Computed values

Hf2Si3 (Pmmn) (start: r²SCAN) was studied in G0W0@r2SCAN, where its lifetime of electrons at 2 eV by G0W0 equals 15.9 fs, its inelastic mean free path of electrons at 2 eV by G0W0 equals 7.8 nm, its lifetime of holes at 2 eV by G0W0 equals 16.5 fs, its inelastic mean free path of holes at 2 eV by G0W0 equals 6.6 nm and its inelastic mean free path of electrons at 5 eV by G0W0 equals 1.3 nm.
Within DFT-HSE06, Mg3As2I12 (#10) is found to have a calculated least direct gap of 2.75 eV, a calculated band gap with spin-orbit coupling of 2.58 eV, a density of 4.27 g/cm³ and an energy above competing phases of 33 meV/atom.
Rh5Ga5Sb (#156) (spin-orbit: if heavy) was studied in the bands' velocities (r2SCAN, with PBEsol's spin-orbit correction), where its plasma energy in r2SCAN equals 3.09 eV.
The (102) facet of HgZnBe2S4 (#121) was studied in DFT-r2SCAN, where its ionization potential equals 6.3 eV.
semi-Heusler MnCuSb was studied in DFT-r2SCAN, where its density equals 7.08 g/cm³, its energy above competing phases equals 28 meV/atom, its cohesive energy equals 3.35 eV/atom and its states at Fermi level equals 0.09 per eV per atom.
KNa3Ta4Si8O28 (#1) was studied in DFT-r2SCAN, where its formation energy equals -3.0 eV per atom.
The (20-1) facet of Li2Mn2N3 (#12) was studied in DFT-r2SCAN, where its surface energy equals 0.6 J/m².
SrAlGeO3(BO3) (R-3) was studied in DFT-HSE06, where its lattice thermal conductivity in its best direction at 300 K by the Boltzmann equation in HSE06 equals 11.47 W/(m K).